First-principles data

α-cristobalite SiO2(101) with 4.9 single silanols per nm², etch step (*O)SiF2(CH3) + HF(g) + NH3(g) → *OH + NH3(g) + SiF3(CH3)(g) (HF breaking the last Si-O back bond, with NH3 as the proton's relay), 1.63 nm² cell by HSE06-D3(BJ)//r2SCAN+rVV10 (remark: the saddle covers only a later part of the step) -> calculated gap between the highest occupied and lowest unoccupied levels of the thin slab at the TS, including surface states 7.25 eV
antipolar ZrO2, orthorhombic, SG 61 (Pbca), epitaxially strained to the (101) plane of the polar phase at -1% biaxial strain, in its own lowest-energy orientation by r2SCAN+rVV10 (remark: not checked against measurements) -> energy relative to the polar o-phase (Pca2_1) film -18.0 meV per formula unit
dissociation of adsorbed Mo(C6H6)(CO)3 to adsorbed Mo(CO)3 and C6H6 on the Mo(110) surface with CO preadsorbed at a coverage of 9.1 nm⁻², cell cross-section 1.75 nm^2 by r2SCAN+rVV10//rev-vdW-DF2 (remark: the same calculation in rev-vdW-DF2 missed its lab check on clean surfaces' barriers; only an estimate, as no saddle converged; the clean surface's value is doubtful) -> coverage-induced shift of the transition-state energy from its clean-surface value, both relative to the gas phase 4.96 eV
amorphous HfO2 between TiN(111) electrodes with 5.2 more O per nm², O atom (bonded to 2 Hf at 2.19 to 2.29 Å and 3 Ti at 2.21 to 2.38 Å; 1.4 Å outside the electrode's outer plane) in a stack by PBEsol ΔSCF on r2SCAN geometries (remark: atoms' shifts narrowly missed their lab check; one small model of the interface; the stack has a lower, rebuilt form; the oxide's binding energies are probably too high) -> O 1s CEBE (zero at EF, scale calibrated to one measured line) 531.68 eV
Ru(0001), with a quarter layer of O in hcp hollows (2×2), surface Ru atom (bonded to 9 Ru, and to Br and Ti of the adsorbate; 1.2 Å below the adsorbate-free surface's top heavy atom) beside intact adsorbed TiBr4, coverage 0.99 per nm² by r2SCAN+rVV10 (remark: partly dissociated, with a bond stretched by over 18%; at best metastable, as a reacted form is lower; a bond of the surface opens) -> shortest Ru–Ru bond length 2.58 angstrom, Ru-Ru bond length (max) 2.81 angstrom, Ru–Br bond length to the adsorbate 2.60 angstrom, Ru–Ti bond length to the adsorbate 3.04 angstrom
elementary step H2* → 2 H* on the Si-terminated (112) surface of tetragonal WSi2 bearing 8.0 preadsorbed Cl per nm², cell cross-section 1.24 nm^2 by harmonic transition-state theory on r2SCAN+rVV10//rev-vdW-DF2 (remark: the same calculation in rev-vdW-DF2 missed its lab check on clean surfaces' barriers; the layer has a lower arrangement that the search missed; the surface itself rearranges; may include a further rebuilding of the surface; the saddle is mainly another motion than the bond's breaking) -> log10 of the reactive sticking coefficient at 300 °C, neglecting site blocking by the layer -6.1
CH3CH2I(ad) → CH3CHI(ad) + H(ad) on Cp/Ir(111) (Cp precoverage 1.9 × 10¹⁴ cm⁻²), cell cross-section 1.61 nm^2 by optB88-vdW//rev-vdW-DF2 (remark: the same calculation in rev-vdW-DF2 missed its lab check on clean surfaces' barriers; the layer has a lower arrangement that the search missed; any barrier to entering the layer is left out; further bonds break past the saddle) -> transition-state energy referenced to the vapour-phase reactant 0.12 eV
Si-I, defect pair of substitutional selenium and substitutional gold, charge +2, spin 1/2, about Cs symmetry, nucleus: Si with 4 Si at 2.35 to 2.37 Å, 7.82 Å from the atom with the most spin, mean of 2 alike by r2SCAN on HSE06 geometries -> net unpaired spin inside the atomic Voronoi polyhedron 0.020 electrons
initially clean (10-10) surface of GaN after 2.0 N per nm² have each been replaced by 3 Br, reaction N(surface) + 3/2 Br2(g) → 3 Br(surface) + 1/2 N2(g), 0.99 nm^2 surface supercell by RPBE//r2SCAN+rVV10 (remark: not checked against measurements) -> mean ΔE_rxn from zero up to this coverage -3.79 eV
MgO (Fm-3m, No. 225), defect pair of a boron-on-magnesium substitution and a boron-on-magnesium substitution, charge -1, spin 1/2, about C2v symmetry, nucleus: B with 2 O at 1.44 to 1.50 Å, 1 B at 1.55 Å and 1 Mg at 2.39 Å, part of the defect and with the most spin, mean of 2 alike by hybrid DFT (HSE06) (remark: in a test radical the isotropic part was over 25% off the all-electron value) -> boron-11 hyperfine tensor eigenvalue closest to zero -25.5 MHz, boron-11 HFC principal value (second largest in magnitude) -27.6 MHz, principal ¹¹B hyperfine coupling constant with the largest absolute value 54.2 MHz, core contribution to A_iso(¹¹B) -38.4 MHz
a single In adatom on bare tetragonal W2N(001), of the β-Mo2N type by RPBE (remark: the same calculation in r2SCAN+rVV10 missed its lab check on metal adatoms; the surface is metastable, as it has a lower form) -> adsorption energy referenced to the isolated gas-phase atom (negative if bound) -2.499 eV
amorphous oxide with a metal composition of In:Ga:Zn = 5:1:6, O atom (bonded to 2 In and 2 Zn; 2.64 Å from the defect) at an O vacancy (charge +2; the missing O was bonded to 1 In and 3 Zn; nearest metals Zn at 2.2 Å, In at 2.3 Å, Zn at 2.3 Å, Zn at 2.9 Å and Zn at 3.7 Å) by DFT (r2SCAN) (remark: not checked against measurements; a learned potential made the glass; includes a lasting rearrangement of the glass; without the cell's charged background, about 0.2 eV higher per unit of positive charge; with the core hole its sign may differ) -> initial-state O 1s core-level binding energy shift relative to the O average in the defect-free film 0.36 eV, defect-induced initial-state shift in the O 1s binding energy of the same atom 0.42 eV
amorphous Ga-Zn oxide (Ga:Zn = 2:1), O atom (bonded to 1 Ga and 3 Zn; to 1 Ga and 2 Zn without the defect; 2.69 Å from the defect) at interstitial H (charge -1; as H on metal; nearest metals Ga at 1.6 Å, Zn at 1.8 Å, Ga at 2.9 Å, Ga at 3.2 Å and Zn at 3.2 Å) by HSE06 on r2SCAN geometries (remark: such values missed their lab check; a learned potential made the glass; usually not the lowest form at this charge; the sign means little, as η is near 1) -> ¹⁷O quadrupolar coupling constant C_Q 3.65 MHz
cubic Y2O3 (Ia-3), vacancy of Y, on the Y site with 6 O neighbours at a mean 2.28 Å, net spin 0 μB at charge -1 and 1 μB at charge -2, in a metastable form at charge -1 by HISS (remark: one charge is never the lowest (negative U); a lower electronic state was found; one charge would lose its carrier to a band; such values missed their lab check) -> Eem^vert (e⁻ capture, initial q = -1) 5.75 eV
extra Co atom in H-free amorphous silicon oxycarbide with 9% C, q = +1 e, averaged over the simulation cells by r2SCAN+rVV10 on r2SCAN geometries (remark: not checked against measurements; the glass is a bond-switching model) -> migration energy barrier to a distance of 10 Å, referenced to the lowest site 1.03 eV
hydrogen interstitial (H_i) in a-In-Ga-Sn-O with In:Ga:Sn = 4:1:1, N = 155 atoms, sample 3 by DD-PBE0 (remark: a learned potential made the glass; not checked against measurements) -> energy below the CB edge at which the formation energies of the most stable +1 site and the most stable -1 site cross (hydride only for charge -1) -1.05 eV, (+1/-1) charge transition level below the conduction band minimum, between the most stable site of each charge state -0.36 eV
ZnGaInO4 (P2/m, No. 10), iridium-on-gallium substitution, Ga and Zn ordered in rows, charge 0, spin 1, about Cs symmetry, nucleus: Ga with 5 O at 1.86 to 2.21 Å, 3.39 Å from the atom with the most spin, mean of 2 alike by hybrid DFT (HSE06) -> ⁶⁹Ga quadrupole coupling constant 13.6 MHz, quadrupolar asymmetry parameter ηQ 0.51, net unpaired spin inside the atomic Voronoi polyhedron 0.011 electrons, Ns↑ − Ns↓ in the atom's PAW sphere 0.005 electrons, integrated p spin density inside the atomic PAW sphere 0.006 electrons, d-projected spin magnetization within the atom's PAW sphere 0.003 electrons
reaction Rh(CH2CHCHCH2)(Cp)* → Rh(CH2CHCHCH2)* + (Cp)* on Rh(111) precovered with 5.7 NH per nm², cell cross-section 1.57 nm^2 by RPBE//rev-vdW-DF2 (remark: an adsorbate's ring lies on the surface, and has nearly left its metal; an adsorbed state may be short-lived; the reactant is unbound in this method, so this means little) -> transition-state energy relative to the adsorbed reactant 0.06 eV
OsAl (Pm-3m), Sn on Os's site by optB86b-vdW on r2SCAN geometries (remark: not checked against measurements) -> heat of solution of tin (references: bulk Sn and bulk Os) 1.35 eV
OH-terminated m-HfO2(001) (7.6 bridging OH nm⁻²), O atom (bonded to H and C, and to Hf of the surface; donating an H bond to O) of intact adsorbed MeOH, surface coverage 0.95 nm⁻² by r2SCAN ΔSCF on r2SCAN+rVV10 geometries (remark: not checked against measurements) -> O 1s core-level shift (CLS) with respect to O bonded to H and C in gas-phase MeOH -0.34 eV, initial-state part of the O 1s shift (relative to O bonded to H and C in gaseous MeOH) 1.73 eV, final-state (screening) part of the O 1s shift (relative to O bonded to H and C in gaseous MeOH) -2.07 eV
W(CO)5⁻ + NH3 dissociation channel of gas-phase W(CO)5(NH3)⁻ (a loose complex of fragments) by ωB97M-V//ωB97X-D3(BJ) (remark: not checked against measurements) -> dissociation energy D_0 0.17 eV
the reaction SiI3N(CH3)2* → N(CH3)2* + SiI3* on Si-terminated hexagonal MoSi2(10-11) by rev-vdW-DF2 (remark: not checked against measurements; the surface itself rearranges; an adsorbate has partly split) -> reaction energy with each species adsorbed separately -1.29 eV
α-Al2O3 (R-3c, No. 167), lithium-on-aluminum substitution, charge -1, spin 1/2, about C1 symmetry, nucleus: Li with 5 O at 1.83 to 2.23 Å, part of the defect, 2.41 Å from the atom with the most spin by DD-PBE0 on HSE06 geometries -> ⁷Li Fermi contact coupling A_iso -2.36 MHz, lithium-7 axial hyperfine parameter (A∥ − a_iso)/2 2.04 MHz, nuclear quadrupole coupling constant of lithium-7 -0.16 MHz, net unpaired spin inside the atomic Voronoi polyhedron 0.002 electrons
4H-SiC, defect pair of a vanadium-on-silicon substitution and a boron-on-carbon substitution, 4H polytype, charge -1, spin 1/2, on the quasi-cubic site of C and the quasi-cubic site of Si, about Cs symmetry, nucleus: C with 3 Si at 1.85 to 1.86 Å and 1 V at 1.97 Å, 1.97 Å from the atom with the most spin, mean of 2 alike by r2SCAN on HSE06 geometries (remark: a mean over unlike nuclei or directions; sensitive to the k-mesh; in a test radical the isotropic part was over 25% off the all-electron value) -> isotropic ¹³C hyperfine coupling constant -13.7 MHz, axial component b of the carbon-13 hyperfine tensor (A∥ = a + 2b) 0.69 MHz
wet-etch step in which aqueous H2PO4⁻ breaks the Si-N bond of the SiCN cluster model Si(CH3)3-NHSiH3, explicit solvation by 3 extra waters, 1 molar etchant, direct channel, not via an adduct by ωB97M-V/SMD//B3LYP-D4 (remark: this method missed its lab check) -> electronic energy of the reactant complex relative to the isolated reactants -35.4 kJ mol⁻¹, electronic energy of the transition state relative to the separated reactants (Si-O forms and Si-N breaks) 20.7 kJ/mol, relative electronic energy of the product complex (separated reactants set to zero) -79.7 kJ mol⁻¹
ordered Hf0.5Zr0.5O2 (Pc, No. 7), nitrogen-on-oxygen substitution, O site, 2 Hf + 1 Zr neighbours at a mean 2.11 Å, net moment 0 μB at charge +1 and 1 μB at charge 0 by DFT (r2SCAN) (remark: a lower electronic state was found; one charge is never the lowest (negative U); from an extrapolated curve; such values missed their lab check) -> lattice relaxation energy in charge state 0, starting from the relaxed structure of charge state +1 4.04 eV
amorphous In-Ga-Zn oxide (In:Ga:Zn = 1:3:6), Zn atom (bonded to 4 O; 2.71 Å from the defect) at an O vacancy holding one H (charge +1; as H on metal; the missing O was bonded to 1 Ga and 3 Zn; nearest metals Zn at 1.7 Å, Zn at 2.1 Å, Ga at 2.7 Å, Zn at 2.7 Å and Ga at 3.5 Å) by DFT (r2SCAN) (remark: such values missed their lab check; a learned potential made the glass; the sign means little, as η is near 1) -> C_Q(⁶⁷Zn) -30.4 MHz, ηQ 0.97
amorphous InGaO_x (In/Ga = 1/5), O atom (bonded to 1 In and 2 Ga; 3.06 Å from the defect) at an O vacancy (charge 0; the missing O was bonded to 3 Ga; nearest metals Ga at 1.9 Å, Ga at 2.2 Å, Ga at 2.4 Å, Ga at 2.6 Å and Ga at 3.9 Å) by HSE06 on r2SCAN geometries (remark: such values missed their lab check; a learned potential made the glass; the sign means little, as η is near 1) -> ¹⁷O quadrupolar coupling constant C_Q -5.00 MHz
H interstitial in amorphous In-W-O (In:W = 14:1), charge state +1, H forms a hydroxyl on an O with three In neighbours (2.25, 2.26, 2.28 Å), nearest other O 1.84 Å from H by DFT (r2SCAN) (remark: a learned potential made the glass; this method's wavenumbers just missed their lab check) -> calculated harmonic O-H stretch frequency 3577 1/cm, R_O-H 0.973 angstrom, Bader charge on H 0.62 e
gaseous Te(iPr)2, name: diisopropyltellurium by binary-encounter-Bethe (BEB) theory on G0W0 levels//ωB97X-D3(BJ) (remark: not checked against measurements) -> kiz (Maxwellian, Te = 2 eV) 1.5e-15 m³/s, kiz (Maxwellian, Te = 3 eV) 8.4e-15 m³/s, kiz (Maxwellian, Te = 5 eV) 4.3e-14 m³/s, kiz (Maxwellian, Te = 10 eV) 1.9e-13 m³/s
an extra Al atom in amorphous Al2SiO5, charge +1, Fermi level at mid-gap, mean over cells' lowest sites by PBEsol on r2SCAN geometries (remark: not checked against measurements; a learned potential made the glass) -> insertion energy relative to bulk Al -0.68 eV
SiCl4(a) → SiCl3(a) + Cl(a) on Si-terminated Mo3Si(110) predosed to a coverage of 14.8 F atoms/nm², cell cross-section 1.35 nm^2 by harmonic transition-state theory on rev-vdW-DF2 (remark: this method missed its lab check on clean surfaces' barriers; the surface itself rearranges; the layer has a lower arrangement that the search missed; the barrier may be too high, as the path starts above the reactants' lowest state; the layer rearranges into a higher form than its reference, and a lower one may exist; may include a further rebuilding of the surface; no saddle was found on the path) -> 200 °C forward rate constant, log10(k/s⁻¹) -11.2, 300 °C forward rate constant, log10(k/s⁻¹) -7.0, 400 °C forward rate constant, log10(k/s⁻¹) -4.0